Calculated properties

compound; system; method; remark; log10 of the lowest-barrier hop's rate per second, charge 0, H2 moving to another site, at 100 °C; log10 of the lowest-barrier hop's rate per second, charge 0, H2 moving to another site, at 250 °C; log10 of the lowest-barrier hop's rate per second, charge 0, H2 moving to another site, at 400 °C
interstitial H2 molecule in a-GaZnO with Ga:Zn = 1:1; mean over sites beside voids; DD-PBE0 + transition-state theory with r2SCAN prefactors; "a learned potential made the glass; not checked against measurements"; 1.6; 4.6; 6.3